Computed values

| crystal | system | method | remark | result |
|---|---|---|---|---|
| superlattice of alternating rutile TiO2 and ZrO2 layers in the (101) orientation | 1/3 cation-layer stacking, stress-free Pc structure, axes of the ideal rutile cell | DFT (LDA) | the same calculation in r2SCAN+rVV10 missed its lab check; the cell is polar, so this may be a frozen ferroelectric's response; undoped rutile TiO2 comes out much too soft | wavenumber of the soft transverse optical phonon polarised along a 190 cm^-1; polar soft-mode frequency ωSM along b 89 cm^-1; polar soft-mode frequency ωSM along c 210 cm^-1; soft-mode dielectric strength normalised to the sum over all polar phonons (E ∥ a) 0.52; soft-mode fraction of the ionic dielectric tensor component ε_ion,bb 0.10; c-axis soft-mode contribution normalized to the c-axis ionic dielectric constant 0.11 |
| amorphous indium hafnium oxide (In:Hf = 5:1 in atomic ratio) with interstitial hydrogen | sample-averaged, EF = CBM, ½H2 reference | HISS | a learned potential made the glass; the activation energy is too high, to judge by measurements on In-Ga-Zn oxides | formation plus migration energy for long-range diffusion, from the lowest-energy site, charge state +1 0.64 eV |